Simulation summary

formula & space group & case & theory & theoretical smallest direct gap [eV] \\
\hline
Ca4N2BrI & No. 166 & - & r2SCANh & 3.501 \\
Li4IClBr2 & I-4 & - & HSE06 & 5.699 \\
Lu2SrS4 & No. 227 & - & r2SCAN & 3.063 \\
AlCsSbH & No. 160 & constrained to the RbAlSbH lattice & AK13 & 2.663 \\